Calculated properties

compound  system  method  remark  result
reaction Si(CH3)3(N(C(CH3)(NCH(CH3)2))(CH(CH3)2))* → Si(CH3)2(N(C(CH3)(NCH(CH3)2))(CH(CH3)2))* + CH3* on Cu(111)  -  harmonic transition-state theory on optB88-vdW//rev-vdW-DF2  the same calculation in rev-vdW-DF2 missed its lab check on barriers; the surface itself rearranges  log10 of the forward rate constant in s⁻¹ at 200 °C -11.7; log10 of the forward rate constant in s⁻¹ at 300 °C -7.8; log10 of the forward rate constant in s⁻¹ at 400 °C -5.0; log₁₀(k_−1/s⁻¹), reverse step, per site with θ = 1 for each reacting adsorbate, T = 300 °C -2.7; log10 of the reaction probability per gas-surface collision at 300 °C -16.2
the product complex of the gas-phase ligand exchange NbF5 + TiCl4 → NbClF4 + TiCl3F  singlet  ωB97X-D3(BJ)  -  entropy relative to the separated reactants at 298 K and 1 bar -158.2 J/(mol K); additional inter-reactant F–Ti bond distance 2.09 Å; Mayer bond order for the additional inter-reactant F-Ti bond 0.32; Hirshfeld fragment charge (first reactant) -0.05 e